Formula & Symmetry & Theory & Result \\
\hline
Mn2NiSb4Sr2 & P4mm, tetragonal & DFT-r2SCAN & energy by which the lowest altermagnetic ordering is favored over its best non-AM competitor 2.8 meV per magnetic atom; average altermagnetic spin splitting 0.029 eV; maximum altermagnetic spin splitting 0.26 eV; degree of spin polarisation of a current flowing in the best direction 22 % \\
FFe3NiO5 & P2_1, monoclinic & r²SCAN+U & energy by which the lowest altermagnetic ordering is favored over its best non-AM competitor 18.7 meV per magnetic atom; average altermagnetic spin splitting 0.035 eV; maximum altermagnetic spin splitting 0.17 eV \\
ordered Rb0.5Li0.5MnAs & P4/nmm, tetragonal & r²SCAN+rVV10 & energy by which the lowest altermagnetic ordering is favored over its best non-AM competitor 0.4 meV per magnetic atom; average altermagnetic spin splitting 0.058 eV; maximum altermagnetic spin splitting 0.24 eV \\
CrO4Sb & I4_1md, tetragonal & PBE+U & energy by which the lowest altermagnetic ordering is favored over its best non-AM competitor 1.5 meV per magnetic atom; average altermagnetic spin splitting 0.073 eV; maximum altermagnetic spin splitting 0.43 eV \\
MnPtO4 & I41md & DFT-PBEsol & energy by which the lowest altermagnetic ordering is favored over its best non-AM competitor 26.3 meV per magnetic atom; average altermagnetic spin splitting 0.097 eV; maximum altermagnetic spin splitting 0.95 eV; degree of spin polarisation of a current flowing in the best direction 51 % \\
CsMn2SSb & I4mm, tetragonal & DFT-r2SCAN & energy by which the lowest altermagnetic ordering is favored over its best non-AM competitor 1.0 meV per magnetic atom; average altermagnetic spin splitting 0.300 eV; maximum altermagnetic spin splitting 0.70 eV \\
CuLa2O6Sn & P2_1/c, monoclinic & DFT-r2SCAN & energy by which the lowest altermagnetic ordering is favored over its best non-AM competitor 0.0 meV per magnetic atom; average altermagnetic spin splitting 0.012 eV; maximum altermagnetic spin splitting 0.06 eV \\
NiAs-type MnO & - & r²SCAN+U & energy by which the lowest altermagnetic ordering is favored over its best non-AM competitor 2.4 meV per magnetic atom; average altermagnetic spin splitting 0.100 eV; maximum altermagnetic spin splitting 0.76 eV \\
FeO & C2/c, monoclinic & r²SCAN+U & energy by which the lowest altermagnetic ordering is favored over its best non-AM competitor -18.6 meV per magnetic atom \\